Simulation summary

a single gas-phase pair of neutral V and Pb atoms (μ < 0 if Pb is δ−, lowest-energy electronic solution found) was studied in scalar-relativistic r2SCAN, where its dipole at 0.3 Å internuclear separation equals -2.66 D, its dipole at 0.35 Å internuclear separation equals 2.10 D, its dipole at 0.4 Å internuclear separation equals 2.82 D, its dipole at 0.45 Å internuclear separation equals 1.81 D, its dipole at 0.5 Å internuclear separation equals -2.26 D and its dipole at 0.6 Å internuclear separation equals -3.71 D.

Within HSE06-D3(BJ)//r2SCAN+rVV10, the reaction F* + SiMe3(NMe2) → NMe2* + SiMe3F (SiMe3(NMe2) = (dimethylamino)trimethylsilane) on amorphous Al₂O₃ with a surface F density of 7.2 nm⁻² (supercell area of 1.11 nm²) (remark: not checked against measurements; one patch of a glass that a learned potential made; other bonds change too; the slab has a lower form) is found to have a reaction energy before product desorption, relative to the separated reactants of -0.44 eV, a ΔEr for non-interacting reactants going to non-interacting products of 0.57 eV and an energy required to desorb the gaseous product of 1.02 eV.

A Zn atom (neighbours O at 1.91, 1.96 and 2.01 Å; H at 1.71 Å; nearest metal Zn at 2.89 Å; 1.71 Å from the defect) at interstitial H (charge -1; as H on metal; nearest metals Zn at 1.7 Å, In at 1.8 Å, In at 2.7 Å, Zn at 3.3 Å and In at 3.4 Å) in In-Ga-Zn oxide (amorphous, 1:3:6 metal atomic ratio) was studied in LAK on r2SCAN geometries (remark: such values missed their lab check; a learned potential made the glass; usually not the lowest form at this charge; the sign means little, as η is near 1), where its electric quadrupole interaction constant C_Q(⁶⁷Zn) equals 19.7 MHz and its asymmetry ηQ of the quadrupole coupling tensor equals 0.96.

an O vacancy in amorphous InGaZnO4 (cooled at 3 K/ps) (mean over sites) was studied in HISS (remark: a learned potential made the glass; not checked against measurements; leaves out sites that trap nothing, so probably too deep for the whole film; some of its traps are shallow in r2SCAN, and may ionise in a larger cell), where its (2+/0) thermodynamic transition level below the conduction band edge equals 0.20 eV, its thermodynamic transition level ε(+2/0) measured downwards from the CBM, after any downhill hop in each charge state equals 0.07 eV and its ε(+2/0) below the CBM, with both charge states at the same site equals 0.48 eV.

Within transition-state theory on rev-vdW-DF2//r2SCAN+rVV10, the reaction Zr(NMe2)4 → C8H23N4Zr* + H* (by C-H scission, on the surface's metal atoms; Zr(NMe2)4 = tetrakis(dimethylamido)zirconium) at a full inhibitor layer of aniline (bound by aniline → C6H6N* + ½ H2; 4.5 per nm²) on clean (100) surface of TiN (10 Pa gas pressure, 1.78 nm² cell) (remark: not checked against measurements; a higher saddle may lie on the way; an unconfirmed saddle; with estimated vibrations) is found to have a log10 of the backward rate constant (s⁻¹) at 250 °C of 6.9 and a log10 of the reactive sticking probability at 250 °C of -36.1.

Within CCSD(T)//ωB97X-D3(BJ), the gas-phase ionizing electron–Si(O)H₂ collision yielding H + Si(O)H⁺ + 2e with the ion in a rearranged structure (remark: not checked against measurements) is found to have a thermochemical threshold at 0 K of 9.80 eV.

polar orthorhombic (Pca21) HfO2 with La on 6.25% of the cation sites, Sc on 6.25% of the cation sites and compensating vacancies on 3.12% of the O sites (stress-free, one quasi-random Hf28La2Sc2O62 cell) was studied in r2SCAN+rVV10, where its V/N_cation equals 33.66 Å³ and its mean polar off-site displacement of the anion sublattice from fluorite equals 0.266 Å.

Within r²SCAN, an O atom (bonded to 2 In and 2 Zn at 1.94 to 2.20 Å) in In-Ga-Zn oxide (amorphous, 5:1:6 metal atomic ratio) (defect-free, melt-quenched sample 2) (remark: such values missed their lab check; a learned potential made the glass) is found to have a C_Q(¹⁷O) of -1.31 MHz and an asymmetry ηQ of the quadrupole coupling tensor of 0.39.

Within ωB97M-V//ωB97X-D3(BJ), the reaction Pd(CO)₂(g) + e⁻ → Pd(CO)⁺(g) + CO(g) + 2e⁻ (remark: not checked against measurements; unsure, as CCSD(T) disagrees) is found to have a thermochemical threshold at 0 K of 9.60 eV.

The etch step (*Ge)(*GeH)(*Si)SiH + HF(g) + H2O(g) → (*Ge)(*GeH)(*Si)SiF + H2(g) + H2O(g) (HF replacing H, with H2O as the proton's relay) on Si₀.₅Ge₀.₅(100)-(2×1) with its dimer atoms each bearing one H (1.22 nm² cell, Si site starting with bonds of 1.49 Å to H, 2.36 Å to another Si, and 2.40 and 2.45 Å to Ge) was studied in r2SCAN+rVV10 (remark: one random arrangement of the alloy), where its Si-F separation at the saddle point (bond formed in the reaction) equals 1.76 Å, its O-H separation at the saddle point (bond formed in the reaction) equals 0.99 Å, its H-H distance at the transition state (a bond that the reaction forms) equals 1.12 Å, its fluorine-hydrogen distance in the transition-state geometry, for the bond that breaks equals 1.73 Å, its oxygen-hydrogen distance in the transition-state geometry, for the bond that breaks equals 1.14 Å and its silicon-hydrogen distance in the transition-state geometry, for the bond that breaks equals 1.62 Å.

polar Pca2₁ HfO₂ with cation-site fractions of 6.25% Al and 6.25% Ta (relaxed lattice parameters and positions (zero stress), one Hf₂₈Al₂Ta₂O₆₄ SQS, no configurational averaging) was studied in PBEsol (remark: not checked against measurements), where its a lattice parameter equals 5.230 Å, its b lattice parameter equals 4.981 Å and its c equals 5.019 Å.

polar Pca2₁ Hf₀.₅Zr₀.₅O₂ with cation-site fractions of 12.5% Ga and 12.5% Ta (zero stress, single Hf₁₂Zr₁₂Ga₄Ta₄O₆₄ SQS cell, homogeneous polarization switching with polar and spacer layers interchanged) was studied in PBEsol (remark: not checked against measurements; another path to the same state is lower), where its switching barrier Eb equals 38.0 meV per formula unit.